Simulation summary

the gas-phase ion-pair formation e⁻ + CClBr → CBr⁺ + Cl⁻ + e⁻
functional: CCSD(T)//ωB97X-D3(BJ)
remark: not checked against measurements
thermochemical threshold at 0 K: 8.44 eV

polar orthorhombic (Pca21) Hf0.5Zr0.5O2 with Nd on 18.8% of the cation sites and compensating vacancies on 4.69% of the O sites, stress-free, one quasi-random Hf13Zr13Nd6O61 cell, single domain, axis 1 the long one and 3 along the polarization as counted from fluorite
functional: DFT-r2SCAN
remark: not checked against measurements; the polar phase is strongly distorted
piezoelectric stress constant e33: -0.17 C/m²
piezoelectric stress constant e31: -0.12 C/m²
piezoelectric stress constant e32: -0.58 C/m²
piezoelectric stress constant e15: 0.14 C/m²
piezoelectric stress constant e24: 0.56 C/m²

a Si dangling bond (backed by three O) near the interface of SiO2 on Si(001) (model 2), 2.6 Å into the amorphous SiO2 from interface 1, total charge 0, reaction: Si-H → bare Si + H on a nearby anion
functional: HISS
remark: one path at one site in one model; the same calculation in HSE06 missed its lab check
Ea,fwd: 3.93 eV

+2 charged peroxide defect (self-trapped holes) in amorphous indium gallium zinc oxide (In:Ga:Zn = 1:1:2), within a few Å of an O site at EV, initial d(O–Zn) = 1.88, 1.90, 1.91 Å
functional: DFT-r2SCAN
remark: a learned potential made the glass; not checked against measurements, and a related check on crystals missed; one site in one model; includes a lasting rearrangement of the glass; the holes would rather be in the valence band
(+2/0) thermodynamic transition level below the conduction band edge: 1.61 eV
(+2/0) thermodynamic transition level above the valence band edge: -0.26 eV